First-principles data

1. amorphous form of InGaZnO4, In atom (bonded to 5 O; 3.27 Å from the defect) at interstitial H (charge -1; as a hydroxyl; nearest metals Ga at 2.3 Å, In at 2.8 Å, In at 2.9 Å, In at 3.2 Å and In at 3.3 Å): DFT-r2SCAN (remark: such values missed their lab check, which had only other elements; a learned potential made the glass; it may ionize in a larger cell; metals trap two of the electrons, and in HSE06 such forms are almost never as stable as charge +1) quadrupole coupling constant C_Q of ¹¹⁵In 193 MHz, quadrupole asymmetry parameter η 0.59